Task: estimate the r²SCAN+rVV10 result for tin sulfide (Sn₃S₄) (space group C2/m, no. 12) (at 300 K).
Answer: lattice thermal conductivity (a) 1.2 W/(m K), lattice thermal conductivity (b) 2.2 W/(m K) and lattice thermal conductivity (c) 0.66 W/(m K)

When CaMgSi2O6 (C2/c) is measured, the thermal conductivity is 5.02 W/(m K) (diopside, polycrystal, 298 K, average over crystal orientations).
Q: What does DFT-r2SCAN give for diopside (CaMgSi2O6) (space group C2/c) (at 300 K)?
A: The lattice thermal conductivity is 7.7 W/(m K), the isotopically pure lattice thermal conductivity is 7.8 W/(m K), the lattice thermal conductivity in 100 nm grains is 5.6 W/(m K), the lattice thermal diffusivity is 3.1 mm²/s, the isochoric heat capacity is 2.50 MJ/(m³ K) and the heat capacity weighted anharmonic linewidth percent of frequency is 1.2.

Q: What does r²SCAN+rVV10 give for Ba2SrBi2 (space group Cmc21) (at 600 K)?
A: The lattice thermal conductivity is 0.34 W/(m K), the isotopically pure lattice thermal conductivity is 0.34 W/(m K), the lattice thermal conductivity in 100 nm grains is 0.30 W/(m K), the lattice thermal diffusivity is 0.37 mm²/s, the isochoric heat capacity is 0.91 MJ/(m³ K) and the heat capacity weighted anharmonic linewidth percent of frequency is 7.2.

Q: What does DFT-r2SCAN give for platinum scandium tantalum oxide (PtScTaO₆) (space group P4₂nm, no. 102) (at 300 K)?
A: The lattice thermal conductivity (a) is 15 W/(m K), the lattice thermal conductivity (b) is 15 W/(m K) and the lattice thermal conductivity (c) is 16 W/(m K).

When FeO(OH) (goethite, Pnma) is measured, the thermal conductivity is 2.91 W/(m K) (polycrystal, 298 K).
Task: estimate the r²SCAN+U+rVV10 result for γ-FeO(OH) (space group Cmc21) (at 300 K).
Answer: lattice thermal conductivity 19 W/(m K), isotopically pure lattice thermal conductivity 19 W/(m K), lattice thermal conductivity in 100 nm grains 11 W/(m K), lattice thermal diffusivity 6.8 mm²/s, isochoric heat capacity 2.77 MJ/(m³ K) and heat capacity weighted anharmonic linewidth percent of frequency 1.8

Q: What does r²SCAN+rVV10 give for barium cadmium bromide (Ba₂CdBr₆) (space group P2₁/c, no. 14) (at 300 K)?
A: The lattice thermal conductivity is 0.64 W/(m K), the isotopically pure lattice thermal conductivity is 0.65 W/(m K), the lattice thermal conductivity in 100 nm grains is 0.54 W/(m K), the lattice thermal diffusivity is 0.52 mm²/s, the isochoric heat capacity is 1.24 MJ/(m³ K) and the heat capacity weighted anharmonic linewidth percent of frequency is 4.9.

Q: What does r²SCAN+rVV10 give for La3AgSnSe7 (space group P63) (at 600 K)?
A: The lattice thermal conductivity (a) is 0.61 W/(m K), the lattice thermal conductivity (b) is 0.61 W/(m K) and the lattice thermal conductivity (c) is 0.77 W/(m K).

Task: estimate the r²SCAN+U result for bismuth nickel oxide (Bi₂NiO₆) (space group P4₂/mnm, no. 136) (at 300 K).
Answer: lattice thermal conductivity 11 W/(m K), isotopically pure lattice thermal conductivity 11 W/(m K), lattice thermal conductivity in 100 nm grains 6.7 W/(m K), lattice thermal diffusivity 4.2 mm²/s, isochoric heat capacity 2.60 MJ/(m³ K) and heat capacity weighted anharmonic linewidth percent of frequency 1.3

Task: estimate the DFT-r2SCAN result for double perovskite RuGdSr₂O₆ (at 300 K).
Answer: lattice thermal conductivity 3.0 W/(m K), isotopically pure lattice thermal conductivity 3.0 W/(m K), lattice thermal conductivity in 100 nm grains 2.3 W/(m K), lattice thermal diffusivity 1.2 mm²/s, isochoric heat capacity 2.45 MJ/(m³ K) and heat capacity weighted anharmonic linewidth percent of frequency 3.0

Task: estimate the DFT-r2SCAN result for barium silver mercury oxide (BaAg₂Hg₂O₄) (space group P4/nbm, no. 125) (at 300 K).
Answer: lattice thermal conductivity 1.5 W/(m K), isotopically pure lattice thermal conductivity 1.5 W/(m K), lattice thermal conductivity in 100 nm grains 1.2 W/(m K), lattice thermal diffusivity 0.74 mm²/s, isochoric heat capacity 1.97 MJ/(m³ K) and heat capacity weighted anharmonic linewidth percent of frequency 4.3

Q: What does DFT-r2SCAN give for zinc gold fluoride (ZnAuF₆) (space group P2₁/c, no. 14) (at 300 K)?
A: The lattice thermal conductivity is 3.8 W/(m K), the isotopically pure lattice thermal conductivity is 3.8 W/(m K), the lattice thermal conductivity in 100 nm grains is 3.1 W/(m K), the lattice thermal diffusivity is 1.4 mm²/s, the isochoric heat capacity is 2.64 MJ/(m³ K) and the heat capacity weighted anharmonic linewidth percent of frequency is 4.4.

Task: estimate the DFT-r2SCAN result for alpha-pentalithium gallate (at 600 K).
Answer: lattice thermal conductivity 3.2 W/(m K), isotopically pure lattice thermal conductivity 3.2 W/(m K), lattice thermal conductivity in 100 nm grains 2.7 W/(m K), lattice thermal diffusivity 0.81 mm²/s, isochoric heat capacity 4.01 MJ/(m³ K) and heat capacity weighted anharmonic linewidth percent of frequency 5.7

Q: What does DFT-r2SCAN give for Sr₆ScAlB₆O₁₈ (space group R3̄, no. 148) (at 600 K)?
A: The lattice thermal conductivity (a) is 1.5 W/(m K), the lattice thermal conductivity (b) is 1.5 W/(m K) and the lattice thermal conductivity (c) is 2.1 W/(m K).

Task: estimate the r²SCAN+U result for Fe₂Ge₃O₈ (space group C2/m, no. 12) (at 600 K).
Answer: lattice thermal conductivity (a) 5.7 W/(m K), lattice thermal conductivity (b) 6.4 W/(m K) and lattice thermal conductivity (c) 8.1 W/(m K)

Task: estimate the r²SCAN+rVV10 result for K2Se3 (space group Cmc21) (at 300 K).
Answer: lattice thermal conductivity (a) 0.93 W/(m K), lattice thermal conductivity (b) 0.70 W/(m K) and lattice thermal conductivity (c) 0.76 W/(m K)

Q: What does r²SCAN+U give for strontium cobalt tantalum oxide (Sr₄CoTaO₈) (space group Cmmm, no. 65) (at 300 K)?
A: The lattice thermal conductivity is 6.6 W/(m K), the isotopically pure lattice thermal conductivity is 6.6 W/(m K), the lattice thermal conductivity in 100 nm grains is 4.3 W/(m K), the lattice thermal diffusivity is 2.6 mm²/s, the isochoric heat capacity is 2.49 MJ/(m³ K) and the heat capacity weighted anharmonic linewidth percent of frequency is 1.8.